Calculated properties

| compound | space group | system | functional | remark | result |
|---|---|---|---|---|---|
| TiNi₂Sn | Fm3̄m | (110) face, film thickness 6.4 Å | r2SCAN+rVV10 | - | surface energy σ 1.88 J/m² |
| indium(III) antimonide (InSb) | P3m1 | As dopant on an In site (As_In), 1 out of 18 | r2SCAN+rVV10 | - | cell spin magnetic moment 0.000 μ_B; maximum local spin moment 0.000 μ_B |
| MnBiSe₂I | C2/m | - | HSE06 hybrid DFT | not the ground state | computed maximum gap around the Fermi energy 2.034 eV; computed gap between the highest occupied and lowest unoccupied levels 2.034 eV; maximum local spin moment 4.562 μ_B |
| Mo2CoNiSi2 | R3m | Sn substituting for Si (4-fold site), 1 in 8 | DFT-LDA | doubtful: it includes the strain energy of another functional's geometry | energy of substitution 0.83 eV |